With LAK on r2SCAN geometries, we obtain for an O atom (neighbours In at 2.08 Å (which has 4 O), In at 2.20 Å (5 O), In at 2.23 Å (5 O), In at 2.23 Å (6 O); 2.69 Å from the defect) at an O vacancy holding one H (charge +1; as H on metal; the missing O was bonded to 2 In and 2 Zn; nearest metals Zn at 1.9 Å, In at 2.2 Å, In at 2.3 Å, Zn at 2.7 Å and In at 3.8 Å) in amorphous In-Zn oxide (In:Zn = 5:1) (remark: such values missed their lab check; a learned potential made the glass) a ¹⁷O C_Q of 1.69 MHz and an electric-field-gradient (EFG) asymmetry η of 0.72.